DFT results

Formula & Space group & Case & experiment & Method & Remark & Calculated E$_{g}$ [eV] \\
\hline
Mo$_{3}$WSe$_{8}$ & P-6m2 & -0.5% uniaxial strain parallel to [1-100] & - & HSE06@PBE & - & 1.17 \\
Sn$_{2}$TiSe$_{6}$ & - & 2D form, +3% uniaxial strain along the shortest lattice vector, other dimensions fixed & - & DFT-PBE & doubtful: the gap is so narrow that the bands may be crossed or inverted & 0.09 \\
Cd$_{4}$SSe$_{2}$Te & Pm & - & - & DFT-PBEsol & - & 0.35 \\
Al$_{5}$Ga$_{3}$N$_{8}$ & P3m1 & 12% unlike-species pairs, P3m1 ordering & - & DFT-PBE & - & 2.81 \\
Ga$_{3}$InO$_{6}$ & Cm & +3% (001) biaxial strain & (In0.25Ga0.75)2O3 (alloy): band gap = 4.55 eV (film) & HSE06@PBE & - & 2.83 \\
Bi$_{2}$Ba$_{2}$O$_{2}$Se$_{3}$ & C2/m & +0.75% uniaxial strain parallel to [010] & - & DFT-PBE & - & 1.22 \\
Al$_{2}$BiLaO$_{6}$ & P-3m1 & same cell size and shape as LaYAl$_{2}$O$_{6}$ & - & DFT (r2SCAN) & - & 2.64 \\
W$_{3}$O$_{5}$Se$_{4}$ & Amm2 & external pressure of 1 GPa & - & r2SCAN+rVV10 & - & 0.00 \\
ScInAg$_{2}$O$_{4}$ & P-3m1 & - & - & hybrid DFT (HSE06) & - & 1.73 \\
MoFeBa$_{2}$O$_{6}$ & I4/mmm & - & - & HSEsol & - & 0.00 \\
Ga$_{3}$InSe$_{3}$S & P3m1 & shear strain of +4.5% between the [11-20] and [0001] directions & - & PBE+D3(BJ) & - & 0.56 \\
MnCd$_{3}$Se$_{4}$ & Pmm2 & - & - & hybrid DFT (HSE06) & - & 1.79 \\
Sb$_{2}$SeTe$_{2}$ & - & 2D form, biaxially strained in plane by +1.6% & - & HSE06@PBE & - & 1.08 \\
Ga$_{3}$ScO$_{6}$ & P-3m1 & same cell size and shape as ScIn$_{3}$O$_{6}$ & - & DFT-PBEsol & - & 0.94 \\
InS & Pnnm & - & band gap = 2.07 eV (β, orthorhombic, indirect) & GW (G₀W₀@PBE) & - & 2.29 \\
CsLuTi2O6 & Amm2 & at 6 GPa & - & DFT-PBEsol & - & 2.18 \\